DFT results

| crystal | symmetry | system | theory | remark | net moment [μB per atom] | experiment |
|---|---|---|---|---|---|---|
| MnNi2Cl6 | - | sheet | DFT (PBE) | - | 1.00 | - |
| CoFe | Cmmm, #65 | at 6 GPa | vdW-DF-cx | - | 2.12 | CoFe (CsCl type (B2), Pm-3m) at ambient pressure: saturation moment per atom 2.35 μB (atomically ordered) |
| NaLa₂FeO₆ | R-3, #148 | +1% biaxial strain in the (11-20) plane | DFT (PBEsol) | - | 0.30 | - |
| Ba₂FeTaO₆ | P4/mmm, #123 | -3% uniaxial strain along [110] | DFT (PBEsol) | not the ground state | 0.38 | - |
| VFeC | P3m1 | - | r2SCAN meta-GGA | - | 0.61 | - |
| Fe₄Co₃Ni | I4/mmm, #139 | - | DFT (PBEsol) | - | 2.15 | - |
| CoBi2TiO6 | C2/c | - | r2SCAN meta-GGA | - | 0.00 | - |
| C15 ZrCo2 | Fd-3m | - | DFT (PBEsol) | - | 0.00 | - |
| CrAl3 | Pm-3m | on the lattice of CrIr3 | r2SCAN meta-GGA | - | 0.69 | - |
| Cr2O3 | R-3c | - | LAK | not the ground state | 1.20 | - |
| MnZnTe₂ | R-3m, #166 | - | HSE06 hybrid DFT | - | 1.20 | - |
| Li₄Co₃OF₈ | Cm, #8 | +2% biaxial strain in the (100) plane, other dimensions held | DFT (PBEsol) | - | 0.56 | - |